DFT results

AlGe2Pd7 (100) surface [I4/mmm, no. 139], film thickness 8.0 Å / HISS / density of states within about 0.2 eV of the Fermi level 0.251 states/eV per atom
PdSe2 [Pbca, no. 61], Be replacing Pd, 1-in-8 replacement / DFT (PBEsol) / lattice constant a 6.099 Å / lattice constant b 6.099 Å / lattice constant c 6.099 Å / mean distance from the doped site to its 6 nearest neighbours 2.444 Å / change in volume per atom -1.985 %
Mn5Nb4Zr (110) surface [P4/mmm, no. 123], film thickness 8.6 Å / MS-PBEl / net moment 0.44 μB per atom
BaAg5Ga2 [Immm] / PET-OMAD-S (machine-learned potential) / bulk modulus 66 GPa
MgSnZn [Cmc2_1, no. 36], Ga replacing Zn, 1-in-8 replacement / r2SCAN meta-GGA / density of states within about 0.4 eV of the Fermi level 0.259 states/eV per atom
MgPd3Au12 [P4/mmm], neutral Pd vacancy (site 1 of 2), 32-atom cell / r2SCAN meta-GGA / density of states within about 0.4 eV of the Fermi level 0.299 states/eV per atom
HfN6Nb4Ta [P-6m2, no. 187] / HSE06 hybrid DFT / bulk modulus 342 GPa
CMoV [Pca2_1, no. 29], B replacing C, 1-in-8 replacement / r2SCAN meta-GGA / lattice constant a 5.924 Å / lattice constant b 4.602 Å / lattice constant c 5.138 Å / mean distance from the doped site to its 6 nearest neighbours 2.113 Å / change in volume per atom 0.770 %
Au3Sn2Sr [P-1, no. 2], neutral Au-site vacancy (12-fold site), vs. pure elements, 24 atoms/cell / HSE06 hybrid DFT (remark: doubtful: it includes the strain energy of another functional's geometry) / defect formation energy 0.35 eV
Ti3VC2N2 [C2/m], (010) surface, 7.5 Å film / DFT-LDA (remark: doubtful: the average over energy may be far from the value at the Fermi level itself, and can even change the other way) / density of states within about 0.2 eV of the Fermi level 0.482 states/eV per atom
AlCuPtRh [F-43m, no. 216] / TM / density of states within about 0.4 eV of the Fermi level 0.421 states/eV per atom
N3Sr3V [Cmcm, no. 63], neutral N-site vacancy (site 1 of 2), 28 atoms per supercell / HSE06 hybrid DFT / mean outward shift of the defect site's first shell of neighbours 0.217 Å / largest shift of a host atom 0.217 Å
In2SSe [Pmn2_1, no. 31] / r2SCAN+D4 (remark: doubtful: it relaxed to a cell whose proportions differ from the given one's by over 8%) / mean electron mass 0.27 electron masses
IrMn2Si (110) surface [F-43m, no. 216], film thickness 6.1 Å / DFT (PBEsol) (remark: doubtful) / mean distance to the nearest neighbour 2.450 Å / distance between the film's outermost nuclei 4.401 Å / shortest distance between two atoms 2.413 Å
AsK4P3Rb8 [Imm2, no. 44] / SG4 / volume 38.3 Å³ per atom
F3InMn (100) surface [C2/m, no. 12], film thickness 21.6 Å / HSE06 hybrid DFT (remark: not the ground state) / surface energy 0.19 J/m²